Crystal & Symmetry & Functional & Result \\
\hline
imiterite (Ag$_{2}$HgS$_{2}$) & - & hybrid DFT (HSE06) & calculated smallest direct band-gap energy E$_{g}$,dir 1.44 eV \\
orthorhombic Na1 O4 Sc1 Sn1 & Pmc2$_{1}$ & HSEsol & calculated smallest direct band-gap energy E$_{g}$,dir 4.74 eV; calculated band gap with SOC 4.62 eV; density 5.11 g/cm3; decomposition energy ΔE$_{d}$ (compound minus competing phases) 7 meV per atom \\